DFT results

Calculations on Mg6MnO8 (space group Fm-3m) with r²SCAN+U yield a magnitude of the Mn quadrupole coupling constant of 0.062 MHz and a highest Mn NQR frequency of 0.019 MHz.